Calculations on GaBr$_{2}$O$_{4}$(ClO$_{2}$) (P1) (gap: HSE06, wavelength: 589, thickness: 500) with an independent-particle absorption spectrum (r²SCAN, shifted to HSE06's gap) yield a calculated optical absorption edge minus bandgap of 0.48 eV, a polarization anisotropy of the absorption onset of 0.11 eV, an α at λ = 589 nm of 0.00 per μm, a photovoltaic efficiency limit for an absorber thickness of 500 nm of 0.1 %, a refractive index at 589 nm of 1.79 and a birefringence at 589 nm of 0.433.
With DFT-r2SCAN, we obtain for ScRh$_{3}$B$_{2}$ (C2/c) a net magnetic moment μ of 0.00 μ_B/atom.
With r²SCAN+rVV10, we obtain for Hg$_{2}$SeCl$_{2}$ (I$\bar{4}$m2) a density of 6.64 g/cc, an energy above the convex hull of competing phases of 115 meV per atom and an E$_{coh}$ per atom of 1.91 eV per atom.
With DFT-r2SCAN, we obtain for Zr$_{3}$Cu$_{4}$Si$_{2}$ (P$\bar{6}$2m) a net magnetic moment μ of 0.00 μ_B/atom.
With DFT-HSE06, we obtain for K2NiF4-type CaNdAlO$_{4}$ (I4mm) (remark: 4f levels left out) a calculated band gap E$_{g}$ of 4.66 eV.
Calculations on hexagonal InGaO$_{3}$ with DFT-r2SCAN yield a high-frequency relative permittivity of 4.07.
With DFT-r2SCAN, we obtain for Ta3WS8 (P63/mmc) a V/N of 20.0 Å3/atom.
Calculations on SrMnBr$_{4}$ (P2/m) with r²SCAN+U+rVV10 (remark: or more) yield a maximum eigenvalue of the hole effective-mass tensor of 50 m_e.
Calculations on lanthanum orthoniobate (P2$_{1}$/c) with DFT-r2SCAN yield a density of 5.95 g/cc, an energy above the convex hull of competing phases of 27 meV per atom and an E$_{coh}$ per atom of 7.02 eV per atom. Experiment gives LaNbO4 (monoclinic, C2/c) a density of 5.906 g/cm³ (powder, X-ray density, XRD unit cell).
Calculations on Ta$_{4}$ReC$_{5}$ (R3m) with DFT-r2SCAN yield a formation energy from the elements of -0.42 eV per atom.
Calculations on Zn$_{2}$GaSbO$_{6}$ (R3) with DFT-r2SCAN yield an electron density-of-states effective mass of 0.25 m_e, a minimum directional electron effective mass of 0.25 m_e, an electron effective mass in the heaviest direction of 0.26 m_e, a splitting between the lowest and next conduction bands at the conduction band minimum of 4.32 eV, a hole density-of-states effective mass of 12.19 m_e and a smallest principal effective mass of holes of 2.20 m_e.
With r²SCAN+rVV10, we obtain for Y$_{3}$Sb$_{5}$O$_{12}$ (I$\bar{4}$3m) a net magnetic moment μ of 0.00 μ_B/atom.
Calculations on β′-MgAg with phonons alone in PBEsol, at 300 K yield an electron mean free path at room temperature of 25.8 nm.
Calculations on ScOI (C2/m) with r²SCAN+rVV10 yield a net magnetic moment μ of 0.00 μ_B/atom.
With DFT-r2SCAN, we obtain for LiClF$_{2}$ (C2) a density of 2.24 g/cc, an energy above the convex hull of competing phases of 88 meV per atom and an E$_{coh}$ per atom of 2.90 eV per atom.
With the Bethe-Salpeter equation (on r²SCAN's bands), we obtain for KUO$_{3}$F (I4mm) a S$_{1}$ exciton binding energy (BSE) of 1.392 eV, an energy of the first bright exciton relative to the lowest singlet exciton of 678 meV, a total oscillator strength of the lowest bright exciton of 1.21 per nm³ and a singlet–triplet energy gap ΔE$_{ST}$ of 338.7 meV.